crystal; theory; remark; log10 of the desorption rate constant in s⁻¹ (200 °C); log10 of the desorption rate constant in s⁻¹ (300 °C); log10 of the desorption rate constant in s⁻¹ (400 °C)
AlI on the θ-CuAl₂(101) surface terminated by Al and Cu; detailed balance with unit sticking on optB88-vdW//rev-vdW-DF2; the same calculation in rev-vdW-DF2 missed its lab check on binding energies; -3.6; -0.2; 2.2